a free-standing (101) film of 8 cation layers cut from tetragonal (P42/nmc) ZrO2 (indexed on a 3.6 × 3.6 × 5.2 Å cell, with 4 × (O replaced by 2 F) on each face per 45 Å² cell) was studied in r²SCAN+rVV10 (remark: not checked against measurements; it may have no barrier to the lower form; only metastable), where its average cation Bader charge in cation layer 7 (counted from the surface with the higher vacuum level) equals 2.69 e and its average cation Bader charge in cation layer 8 (counted from the surface with the higher vacuum level) equals 2.74 e.
a substrate-free Hf0.5Zr0.5O2 film 8 cation layers thick, cut parallel to the (100) plane of the tetragonal P42/nmc crystal (indices in the a, b, c = 3.6, 3.6, 5.2 Å setting, Hf/Zr alternating plane by plane, after adsorption of 1 H2O per side per 37 Å² cell) was studied in r²SCAN+rVV10 (remark: not checked against measurements; it may have no barrier to the lower form; sensitive to the arrangement of H; only metastable), where its average cation Bader charge in cation layer 7 (counted from the surface with the higher vacuum level) equals 2.68 e and its average cation Bader charge in cation layer 8 (counted from the surface with the higher vacuum level) equals 2.63 e.
a substrate-free HfO2 film with a thickness of 8 cation layers, cut parallel to the (101) plane of the polar Pca21 crystal (polar axis c, with 1 × (3 O replaced by 2 N) on each face per 36 Å² cell, faces named by its polarization as cut) was studied in r²SCAN+rVV10 (remark: not checked against measurements; the film left that phase as it relaxed, and what it became depends on the search), where its mean Bader charge of the cations in cation layer 7 from the face the polarization points toward equals 2.57 e and its mean Bader charge of the cations in cation layer 8 from the face the polarization points toward equals 2.45 e.